Simulation summary

- Ge2SSe, sheet, +2% biaxial strain in its plane: rev-vdW-DF2 EA 3.60 eV
- ordered K2Zn0.5Hg0.5Cl4 (Pm, no. 6): DFT-LDA (remark: doubtful: it includes the strain energy of another functional's geometry) ΔHf -1.67 eV atom⁻¹